rev-vdW-DF2 gives TiReS₂Se₂ (space group P6̄m2) (on the lattice of NbReS2Se2) a computed band gap of 0.00 eV. PW91 predicts that GaAlAsSb (space group P3m1) has a computed band gap of 0.28 eV. PBE gives Si₂GeO₆ (space group C2) (+1.2% biaxial strain in the (001) plane) a computed band gap of 4.52 eV. GFN1-xTB (tight binding) gives a 2D sheet of germanium carbide a computed band gap of 2.38 eV. PBE gives LaSb₅O₁₂ (space group R3̄m) a computed band gap of 3.26 eV. r2SCAN+D3(BJ) predicts that NbMo2WSe8 (space group Pmm2) (+1.5% biaxial strain in the (010) plane) has a computed band gap of 0.00 eV. GW (G0W0@PBE) predicts that Al₂GaP₃ (space group Cc) (+3% biaxial strain in the (001) plane) has a computed band gap of 2.01 eV. PBE gives HfSi₃C₄ (space group P3m1) (at 3 GPa) a computed band gap of 0.92 eV. HSE06@PBE gives Ge₃Si₃N₈ (space group Pm) (-1.5% uniaxial strain along [010]) a computed band gap of 4.93 eV. revPBE gives Sn2PbSi5 (space group Cmm2) (+2% biaxial strain in the (001) plane) a computed band gap of 0.00 eV. PBEsol gives Mg₅CdO₆ (space group C2/m) (-0.75% biaxial strain in the (001) plane) a computed band gap of 2.94 eV. Experiment gives unstrained SnTe (Fm-3m) a band gap of 0.3 eV (0 K). r2SCAN predicts that SnTe (space group Fm-3m) (on the lattice of GeTe) has a computed band gap of 0.00 eV. PBEsol predicts that W2NbGe2Si4 (space group C2/m) has a computed band gap of 0.00 eV. rSCAN gives SiGe₂N₄ (space group P2₁/m) a computed band gap of 3.41 eV. PBEsol gives LiAu₂Sb₂ (space group I4/mmm) (at 1 GPa) a computed band gap of 0.00 eV. PBEsol gives Hf₃SiO₈ (space group I4̄2m) a computed band gap of 4.54 eV. r2SCAN gives Zr₁₀AlPb₆Sn (space group P3̄1m) (+0.75% uniaxial strain along [11-20]) a computed band gap of 0.00 eV. LDA gives In3GaAs2Sb2 (space group P-4m2) a computed band gap of 0.00 eV. rev-vdW-DF2 gives TaAg3 (space group Pm-3m) a computed band gap of 0.00 eV. HSE06 predicts that In2PAs (space group P-4m2) (at 1 GPa) has a computed band gap of 1.05 eV. PBE+D4 predicts that Ga2AlSb3 (space group P3m1) has a computed band gap of 0.29 eV. HSE06 gives Rb4GaNbF12 (space group P-3m1) (on the lattice of Rb4GaVF12) a computed band gap of 5.18 eV. HSE06@PBE gives Ga₂AlAs₃ (space group Cm) (-1.5% uniaxial strain along [100]) a computed band gap of 1.14 eV. PBEsol gives MgZnAl₄O₈ (space group F4̄3m) a computed band gap of 4.42 eV.